First-principles data

formula, symmetry, method, remark, net moment [μB per atom]
LTO La₂NiO₄, -, PBE+U, -, 0.00
PtTaTe₅, Cmcm, r²SCAN+rVV10, -, 0.00
MgZnBe₂Se₄, I-42m, r²SCANh, -, 0.00
NiTeSe, P3m1, DFT (PBE), -, 0.00
WReFe₂B₂, Pmn2₁, r2SCAN meta-GGA, -, 0.00
FeRhIr, Cmcm, r2SCAN meta-GGA, -, 0.00
RbBi2F7, P-3m1, r²SCAN+rVV10, -, 0.00
CsGaS2, I-42d, DFT (PBE), -, 0.00
L12 Pd₃Cu, -, DFT (PBE), -, 0.00
CuCoF₆, C2, r²SCAN+U, -, 0.75
BiRhTe, P2₁3, DFT (PBE), -, 0.00
Eu₂Pd₅Cu, P4/mmm, r2SCAN meta-GGA, -, 0.00
TaW₂, Fmmm, r2SCAN meta-GGA, -, 0.00
Mn2OsPt3Zn2, P4/mmm, r2SCAN meta-GGA, -, 0.00
Li₂Mn₃V₂Cl₁₂, P312, DFT (PBE), -, 0.47
K₂WS₄, Pnma, HSEsol, -, 0.00
SrBe₂Ge₂O₇, Pmn2₁, r2SCAN meta-GGA, -, 0.00
Ce2In4GaBi, I4/mmm, r2SCAN meta-GGA, -, 0.00
Ti2BN, Cmcm, r2SCAN meta-GGA, -, 0.00
CsCr3O8, P-3, r2SCAN meta-GGA, the magnetic order is undecided, 0.25
Hg₃SeS₂, C2, r²SCAN+rVV10, -, 0.00
CuHgSeI, Pc, r²SCAN+rVV10, -, 0.00
Pb₂PdF₆, Cmce, r²SCAN+rVV10, -, 0.00
Ba₅PbP₂, C2/c, r²SCAN+rVV10, -, 0.00
LaAu₂Sn₂, P4/nmm, r2SCAN meta-GGA, -, 0.00
Ba₂FePaO₆, Fm-3m, r²SCAN+U, -, 0.00
Ba₁₂Cl₅F₁₉, P-62m, r2SCAN meta-GGA, -, 0.00
TlCuFe₂S₄, Fmm2, HSE06+D3, -, 0.00
CaGd2O4, Cmcm, r2SCAN meta-GGA, -, 0.00
NaMg₄BN₄, R-3m, r2SCAN meta-GGA, -, 0.00
Ca₅Y₄Te₁₁, R-3m, r²SCAN+rVV10, -, 0.00
BiNp₂O₂, I4/mmm, DFT (PBE), -, 0.00